First-principles data

dissociative electron attachment to gas-phase Cu(NH2) giving Cu⁻ + NH2
functional: ωB97M-V//ωB97X-D3(BJ)
remark: not checked against measurements
thermochemical threshold at 0 K: 1.48 eV

gas-phase electron-impact dissociative ionization e + Se(SH)2 → Se(SH)⁺ + SH + 2e
functional: r2SCAN-D4//ωB97X-D3(BJ)
remark: not checked against measurements; a ground state's spin is unsure
thermochemical threshold at 0 K: 11.15 eV

gas-phase dissociative ionization e⁻ + nacnac → CH3NC(CH3)CHC(CH3)NCH2⁺ + H + 2 e⁻, parent molecule: the neutral radical of the N,N'-dimethyl-2,4-pentanediiminato ligand
functional: B2GP-PLYP-D3(BJ)//ωB97X-D3(BJ)
remark: not checked against measurements; spin-contaminated
thermochemical threshold at 0 K: 9.40 eV

dissociative electron capture by gaseous MoCl(OH) to give Mo(OH)⁻ and atomic chlorine
functional: ωB97M-V//ωB97X-D3(BJ)
remark: not checked against measurements
thermochemical threshold at 0 K: 3.53 eV

gas-phase electron-impact dissociative ionization e + WH2F → WHF⁺ + H + 2e
functional: CCSD(T)//ωB97X-D3(BJ)
remark: not checked against measurements
thermochemical threshold at 0 K: 11.31 eV

the gas-phase dissociative electron attachment e⁻ + SiH2(OEt) → SiH(OEt)⁻ + H
functional: CCSD(T)//ωB97X-D3(BJ)
remark: not checked against measurements
thermochemical threshold at 0 K: 1.94 eV

the gas-phase dissociative electron attachment e⁻ + Mo(O)EtCl → MoOCl + C2H5⁻
functional: B2GP-PLYP-D3(BJ)//ωB97X-D3(BJ)
remark: not checked against measurements; a ground state's spin is unsure
thermochemical threshold at 0 K: 3.07 eV

gas-phase dissociative electron attachment e⁻ + ZrF2(NMe2) → ZrF2 + NMe2⁻
functional: ωB97M-V//ωB97X-D3(BJ)
remark: not checked against measurements; a ground state's spin is unsure
thermochemical threshold at 0 K: 3.65 eV

the gas-phase dissociative ionization e⁻ + CoFCl2 → CoFCl + Cl⁺ + 2 e⁻
functional: ωB97M-V//ωB97X-D3(BJ)
remark: not checked against measurements
thermochemical threshold at 0 K: 14.81 eV

gas-phase dissociative electron attachment e⁻ + Sb(OMe)2 → Sb(OMe)⁻ + OCH3
functional: r2SCAN-D4//ωB97X-D3(BJ)
remark: not checked against measurements
thermochemical threshold at 0 K: 1.58 eV

dissociative electron capture by gaseous SiHBr3 to give SiHBr2⁻ and atomic bromine
functional: B2GP-PLYP-D3(BJ)//ωB97X-D3(BJ)
remark: not checked against measurements
thermochemical threshold at 0 K: 1.35 eV

the gas-phase dissociative electron attachment e⁻ + Sn(SH)4 → Sn(SH)3⁻ + SH
functional: ωB97M-V//ωB97X-D3(BJ)
remark: not checked against measurements
thermochemical threshold at 0 K: -0.25 eV

the gas-phase dissociative ionization e⁻ + guan → (CH3)2CHNCNCH(CH3)2 + NMe2⁺ + 2 e⁻, parent molecule: the neutral radical of the N,N'-diisopropyl-2-dimethylamidoguanidinato ligand
functional: PBE0-D3(BJ)//ωB97X-D3(BJ)
remark: not checked against measurements; a ground state's spin is unsure; the ion is taken intact, though it has a lower isomer
thermochemical threshold at 0 K: 9.47 eV

gas-phase dissociative electron attachment e⁻ + GaMe(iBu) → GaMe + iBu⁻
functional: r2SCAN-D4//ωB97X-D3(BJ)
remark: not checked against measurements
thermochemical threshold at 0 K: 1.38 eV

gas-phase dissociative electron attachment e⁻ + HfCl3(NEt2) → HfCl3 + NEt2⁻
functional: PBE0-D3(BJ)//ωB97X-D3(BJ)
remark: not checked against measurements
thermochemical threshold at 0 K: 3.53 eV

the gas-phase ion-pair formation e⁻ + CuCp(NMe3) → Cu(NMe3)⁺ + Cp⁻ + e⁻
functional: r2SCAN-D4//ωB97X-D3(BJ)
remark: not checked against measurements
thermochemical threshold at 0 K: 7.29 eV

gas-phase dissociative ionization e⁻ + Te(vinyl) → Te + C2H3⁺ + 2 e⁻
functional: CCSD(T)//ωB97X-D3(BJ)
remark: not checked against measurements
thermochemical threshold at 0 K: 11.21 eV

gas-phase dissociative ionization e⁻ + dmap → (CH3)2NCH2C(O)CH3 + H⁺ + 2 e⁻, parent molecule: 1-dimethylamino-2-propoxyl radical
functional: B2GP-PLYP-D3(BJ)//ωB97X-D3(BJ)
remark: not checked against measurements
thermochemical threshold at 0 K: 14.04 eV

gas-phase dissociative ionization e⁻ + TiCp(OMe) → Ti(OMe) + Cp⁺ + 2 e⁻
functional: ωB97M-V//ωB97X-D3(BJ)
remark: not checked against measurements; a ground state's spin is unsure
thermochemical threshold at 0 K: 12.89 eV

gas-phase dissociative ionization e⁻ + 1-C4F8 → C2F5⁺ + C2F3 + 2 e⁻, parent molecule: octafluoro-1-butene
functional: B2GP-PLYP-D3(BJ)//ωB97X-D3(BJ)
remark: this method's mean absolute error is over its lab check's limit
thermochemical threshold at 0 K: 13.80 eV

dissociative electron capture by gaseous MoClBr4 to give MoClBr3⁻ and atomic bromine
functional: CCSD(T)//ωB97X-D3(BJ)
remark: not checked against measurements; a large triples correction
thermochemical threshold at 0 K: -1.64 eV

the gas-phase ion-pair formation e⁻ + Si(SiMe3)F2 → Si(SiMe3)F⁺ + F⁻ + e⁻
functional: ωB97M-V//ωB97X-D3(BJ)
remark: not checked against measurements
thermochemical threshold at 0 K: 9.40 eV

gas-phase ion-pair formation e⁻ + SnMeBr2 → SnMeBr⁺ + Br⁻ + e⁻
functional: CCSD(T)//ωB97X-D3(BJ)
remark: not checked against measurements
thermochemical threshold at 0 K: 7.16 eV

gas-phase ion-pair formation e⁻ + Ti(NEtMe)3 → Ti(NEtMe)2⁺ (rearranged) + NEtMe⁻ + e⁻
functional: B2GP-PLYP-D3(BJ)//ωB97X-D3(BJ)
remark: not checked against measurements
thermochemical threshold at 0 K: 8.20 eV

CO⁺ + BH3 + 2e⁻ fragmentation channel of gas-phase BH3(CO) under electron impact
functional: ωB97M-V//ωB97X-D3(BJ)
remark: not checked against measurements
thermochemical threshold at 0 K: 15.27 eV

gas-phase electron-impact dissociative ionization e + FeCl2 → FeCl⁺ + Cl + 2e
functional: r2SCAN-D4//ωB97X-D3(BJ)
remark: not checked against measurements
thermochemical threshold at 0 K: 12.71 eV

gas-phase dissociative ionization e⁻ + RhCp(CO)(CNMe) → RhCp(CNMe)⁺ + CO + 2 e⁻, CNMe: methyl isocyanide
functional: B2GP-PLYP-D3(BJ)//ωB97X-D3(BJ)
remark: not checked against measurements
thermochemical threshold at 0 K: 8.57 eV

gas-phase dissociative ionization e⁻ + SiEtF2 → SiEtF + F⁺ + 2 e⁻
functional: B2GP-PLYP-D3(BJ)//ωB97X-D3(BJ)
remark: not checked against measurements
thermochemical threshold at 0 K: 22.60 eV

gas-phase dissociative ionization e⁻ + MgCp(NHMe) → Mg(NHMe) + Cp⁺ + 2 e⁻
functional: B2GP-PLYP-D3(BJ)//ωB97X-D3(BJ)
remark: not checked against measurements
thermochemical threshold at 0 K: 11.75 eV

ionizing collision of an electron with a free MgCl molecule yielding Mg + Cl⁺ + 2e
functional: ωB97M-V//ωB97X-D3(BJ)
remark: not checked against measurements
thermochemical threshold at 0 K: 16.05 eV

gas-phase dissociative electron attachment e⁻ + AlMe2(vinyl) → AlMe2⁻ + C2H3
functional: ωB97M-V//ωB97X-D3(BJ)
remark: not checked against measurements
thermochemical threshold at 0 K: 3.09 eV

ion-pair production of [CH2]⁺ and [CH2]⁻ from C2H4 by electron impact in the gas phase, parent molecule: ethylene
functional: CCSD(T)//ωB97X-D3(BJ)
remark: not checked against measurements
thermochemical threshold at 0 K: 17.11 eV